crystal & case & functional & remark & reaction energy of the conversion [eV] \\
\hline
clean MgO(100) surface & reaction Mg* + TaF5(g) → [1 Ta in Mg's place, with 3 F adsorbed]* + MgF2(g) at a top Mg atom (originally bonded to 5 O), simulation cell with a 1.41 nm² cross-section parallel to the surface & ωB97M-V//r²SCAN+rVV10 & not checked against measurements & 0.02 \\
bare hexagonal La2O3(0001) & reaction La* + TiF4(g) → [1 Ti in La's place, with 1 F adsorbed]* + LaF3(g) at a top La atom (originally bonded to 6 O), 1.20 nm² cell & rev-vdW-DF2//r²SCAN+rVV10 & not checked against measurements & 0.25 \\
(110) face of rutile SnO2 without adsorbates & reaction Sn* + TaF5(g) → [1 Ta in Sn's place, with 1 F adsorbed]* + SnF4(g) at a top Sn atom (originally bonded to 5 O), simulation cell with a 1.29 nm² cross-section parallel to the surface & HSE06-D3(BJ)//r²SCAN+rVV10 & not checked against measurements; sensitive to the slab's thickness & 0.97 \\
clean Y2O3(111) surface of the bixbyite phase & reaction Y* + GaCl3(g) → [1 Ga in Y's place]* + YCl3(g) at a top Y atom (originally bonded to 5 O), simulation cell with a 1.94 nm² cross-section parallel to the surface & ωB97M-V//r²SCAN+rVV10 & not checked against measurements & 1.71 \\
a-SiO2 with 1.4 free OH/nm² & reaction Si* + GeCl4(g) → [1 Ge in Si's place]* + SiCl4(g) at a top Si atom (originally bonded to 4 O), simulation cell with a 1.45 nm² cross-section parallel to the surface & ωB97M-V//r²SCAN+rVV10 & not checked against measurements; one patch of a glass that a learned potential made; the site is in a strained three-membered ring; the surface is metastable, as it has a lower form & 1.70 \\